Simulation summary

Crystal  Symmetry  Case  Method  Remark  Result
monoclinic HfO2  P21/c  Vac_O–W_Hf complex, O site with Hf coordination number 4 and average bond distance 2.20 Å, supercell moment 1 μB for charge +1, 2 μB for charge 0  r²SCAN + one-dimensional multiphonon theory with HSE06 coupling  other routes probably dominate; such values missed their lab check badly, and real capture can be far faster  direct multiphonon capture cross-section at 300 K (electron capture at charge +1) 1.3e-16 cm²
reaction Ru(Me-amd)2(CO)2* → Ru(CH3NC(CH3)NCH2)(Me-amd)(CO)2* + H* on Ru(10-15) precovered with 5.9 O per nm²  -  1.69 nm² cell, Me-amd: N,N'-dimethylacetamidinate  optB88-vdW//rev-vdW-DF2  the same calculation in rev-vdW-DF2 missed its lab check on clean surfaces' barriers; the layer rearranges into a higher form than its reference, and a lower one may exist; the search may have missed a lower arrangement of the layer  activation barrier from the adsorbed reactant 1.15 eV; energy of the transition state relative to the gas-phase reactant -2.78 eV
bare rutile-phase TiO2(110) slab  -  reaction Ti* + 2 Al(C2H5)3(g) → [2 Al in Ti's place, with 2 C2H5 adsorbed]* + Ti(C2H5)4(g) at a top Ti atom (originally bonded to 5 O), 1.15 nm² slab cell  r²SCAN+rVV10  not checked against measurements; a state may be metastable; sensitive to the slab's thickness; the new atom lies far from the old one's site  reaction energy of the conversion -2.46 eV
amorphous In-Ga-Zn oxide (In:Ga:Zn = 4:2:3)  -  H atom (neighbours Ga at 1.68 Å (which has 2 O), Zn at 1.91 Å (4 O); nearest O at 2.64 and 2.94 Å) at an O vacancy holding one H (charge 0; as H on metal; the missing O was bonded to 1 In, 1 Ga and 1 Zn; nearest metals Ga at 2.1 Å, Zn at 2.2 Å, In at 2.5 Å, Zn at 3.0 Å and Zn at 3.5 Å)  LAK on r²SCAN geometries  a learned potential made the glass; it may ionize in a larger cell; this form is never the stable one in HSE06  net s spin on the atom (in its PAW sphere) 0.022 electrons
amorphous Ga-Zn oxide (Ga:Zn = 1:2)  -  O atom (neighbours Zn at 1.86 Å (which has 3 O), Ga at 1.87 Å (4 O), Ga at 1.97 Å (4 O); 2.21 Å from the defect) at an O vacancy (charge +2; the missing O was bonded to 1 Ga and 3 Zn; nearest metals Ga at 2.1 Å, Zn at 2.2 Å, Zn at 2.4 Å, Zn at 3.1 Å and Zn at 3.1 Å), 1 eV broadening, energy scale calibrated to ZnO's measured peak  r²SCAN with a full core hole  such values missed their lab check; a learned potential made the glass  onset of the O K-edge absorption (where the cross-section reaches 0.25 Mb) 532.32 eV; centroid of the O K-edge absorption (over 528 to 548 eV) 538.74 eV; peak energy of the O K-edge absorption (1st of 3 peaks) 533.9 eV; peak energy of the O K-edge absorption (2nd of 3 peaks) 535.7 eV; peak energy of the O K-edge absorption (3rd of 3 peaks) 543.3 eV
Ge4SeS3  P-1  interstitial Mo, an ordered alloy  DD-RSH-CAM  -  distance from the Mo atom to its nearest neighbour, S (charge +4) 2.42 Å; distance from the Mo atom to its nearest neighbour, S (charge +3) 2.43 Å; distance from the Mo atom to its nearest neighbour, Ge (charge +2) 2.45 Å; distance from the Mo atom to its nearest neighbour, Ge (charge 0) 2.40 Å; distance from the Mo atom to its nearest neighbour, Ge (charge -2) 2.46 Å; distance from the Mo atom to its nearest neighbour, S (charge -4) 2.39 Å
NH2/H-terminated GaN(10-10) (one NH2 per surface Ga, one H per surface N)  -  reaction N-H* + TiCl4 → N-TiCl3* + HCl (first ligand exchange), A_cell = 0.99 nm²  transition-state theory on r²SCAN+rVV10  this method missed its lab check on barriers; a higher saddle may lie on the way; the products lie above the transition state  log10 of the rate constant of crossing the barrier in s⁻¹ (from the adsorbed state, 100 °C) -0.3; log10 of the rate constant of crossing the barrier in s⁻¹ (from the adsorbed state, 200 °C) 2.3; log10 of the rate constant of crossing the barrier in s⁻¹ (from the adsorbed state, 300 °C) 4.0; log10 of the rate constant of crossing the barrier in s⁻¹ (from the adsorbed state, 400 °C) 5.2
monoclinic Ga2O3  -  Sn_Ga–N_O complex, charge +1, spin 1/2, on the Ga site with 6 O at a mean 2.00 Å and the O site with 3 Ga at a mean 1.87 Å, about Cs symmetry, nucleus: N with 2 Ga at 1.89 Å and 1 Sn at 2.05 Å, part of the defect and with the most spin  HSE06  -  principal ¹⁴N hyperfine value (smallest in size) -6.64 MHz; principal ¹⁴N hyperfine value (middle in size) -7.17 MHz; principal ¹⁴N hyperfine value (largest in size) 117 MHz; core-polarization part of the isotropic ¹⁴N hyperfine coupling -41.8 MHz
monoclinic O2Zr  P21/c  Ta_Zr–N_O complex, charge -1, spin 1/2, on the O site with 4 Zr at a mean 2.21 Å, about C1 symmetry, nucleus: O with 1 Ta at 2.13 Å and 3 Zr at 2.19 to 2.28 Å, 2.13 Å from the atom with the most spin  PBEsol on HSE06 geometries  -  isotropic ¹⁷O hyperfine coupling a 2.10 MHz; axial ¹⁷O hyperfine coupling b (A∥ = a + 2b) -3.92 MHz; quadrupole coupling eQVzz/h of ¹⁷O -0.95 MHz; net spin on the atom (in its Voronoi cell) 0.047 electrons
amorphous In-Ga-O with In:Ga = 3:1  -  O atom (bonded to 4 In; 1.98 Å from the defect) at interstitial H (charge +1; as a hydroxyl; nearest metals In at 2.7 Å, In at 2.7 Å, In at 2.8 Å, In at 2.9 Å and In at 3.0 Å)  LAK on r²SCAN geometries  such values missed their lab check; a learned potential made the glass; includes a lasting rearrangement of the glass  quadrupole coupling C_Q of ¹⁷O -2.38 MHz
transition state in the aqueous cleavage of the Ta-N bond of TaO(OH)2-NHTaO(OH)2 (a cluster model of the oxidised surface of a nitride of Ta) by OH⁻  -  3 further explicit waters, etchant at 1 mol/L, hydrolysis; at this point: Ta-N breaks  ωB97M-V/SMD//B3LYP-D4  -  Ta-N Wiberg bond order (bond to the leaving group) 0.07
gaseous YH(tBu)2  -  name: bis(tert-butyl)hydridoyttrium  G0W0@ωB97X-D3(BJ)//ωB97X-D3(BJ)  not checked against measurements  binding energy of occupied level 1 (counted from the highest, with levels of like energy grouped) 7.5 eV; binding energy of occupied level 2 (counted from the highest, with levels of like energy grouped) 8.8 eV; binding energy of occupied level 3 (counted from the highest, with levels of like energy grouped) 11.8 eV; binding energy of occupied level 4 (counted from the highest, with levels of like energy grouped) 13.2 eV; binding energy of occupied level 5 (counted from the highest, with levels of like energy grouped) 13.5 eV; binding energy of occupied level 6 (counted from the highest, with levels of like energy grouped) 13.9 eV
reaction of Sn(NH2)Cl with NH3 to form Sn(NH2)2 and HCl in the gas phase  -  -  PBE0-D3(BJ)//ωB97X-D3(BJ)  -  reaction enthalpy at 298 K 104.5 kJ/mol
SiO2 on polar GaN surfaces  -  Ga atom (bonded to 2 N at 2.18 to 2.21 Å with an angle of 94°; 2.6 Å from the defect's centre; 0.2 Å into the GaN from the interface at the Ga face (0001) of GaN) at an N vacancy with added O (charge -1; 1.4 Å into the GaN from the interface at the Ga face (0001) of GaN) in a stack  r²SCAN ΔSCF on HSE06 geometries  atoms' shifts narrowly missed their lab check; one small model of the interface  core-level Ga 2p binding-energy shift (relative to the mean line inside the GaN without the defect) -1.20 eV
clean β-Si3N4(0001) surface  -  band of the C-H stretch of CH3 bonded to Si (the lower in wavenumber of 2 such; one mode per cell) at the reacting site after the step SiMe3(NMe2) → SiMe3* + NMe2*, 1.5 nm² per periodic cell  rev-vdW-DF2  the product may have lower forms  mean length of the stretching bonds 1.108 Å
pristine cobalt (0001) substrate  -  C atom (bonded to 3 H and C; one of 2 alike) of intact adsorbed iPrOH, adsorption density 1.19 nm⁻²  PBEsol ΔSCF on r²SCAN+rVV10 geometries  not checked against measurements; the hole is probably overscreened in this small cell  core-level C 1s binding-energy shift (relative to C bonded to 3 H and C in gaseous iPrOH, a mean over 2 such atoms, after adding the adsorbate-free surface's work function) -0.84 eV